Computed values

## H-transfer step from adsorbed NH₂NH to the Rh(211) surface, NH₂NH* → NHNH* + H*
r2SCAN+rVV10//rev-vdW-DF2 results
remark: not checked against measurements; the slab's lower magnetic state isn't used
reaction energy relative to isolated adsorbed species, without coadsorbate interactions: -0.41 eV

## alpha-quartz silica, C_O, spin state with total moment 1 μB for defect charge +1 and 2 μB for defect charge 0, metastable form of the defect at charge 0
DFT (r2SCAN) results
remark: one charge is never the lowest (negative U); one vibration describes it poorly; such values missed their lab check
Huang–Rhys S of the final charge state +1 after a vertical transition at the geometry of charge state 0: 86
effective phonon frequency ħΩ for charge state +1 in the +1/0 configuration coordinate diagram: 23 meV
effective phonon frequency ħΩ for charge state 0 in the +1/0 configuration coordinate diagram: 16 meV
free-to-bound emission linewidth at 0 K (hole capture in charge state 0): 0.53 eV

## Rh adatom on freestanding 1H-MoS₂ (monolayer) with one Mo atom substituted by Re
r2SCAN+rVV10 results
remark: this method missed its lab check
E_sheet + E_free atom − E_sheet+atom at the most stable site: 4.06 eV
penetration transition-state energy vs. free atom: 0.16 eV
energy relative to bulk Rh at its deepest site: 1.73 eV
energy at the through-sheet saddle point with respect to bulk rhodium: 5.95 eV
ΔE_min (ref. adatom on pristine sheet): -1.07 eV
energy at the top of the pass-through path measured from the adatom state on the pristine monolayer: 3.15 eV

## a-In–Ga–Zn–O with cation ratio In:Ga:Zn = 3:2:1, In atom (bonded to 5 O; 2.59 Å from the defect) at interstitial H (charge +1; as a hydroxyl; nearest metals In at 2.4 Å, In at 2.6 Å, Ga at 2.6 Å, Ga at 2.6 Å and Zn at 2.7 Å)
HSE06 on r2SCAN geometries results
remark: such values missed their lab check, which had only other elements; a learned potential made the glass
¹¹⁵In nuclear quadrupole coupling constant (C_Q): -226 MHz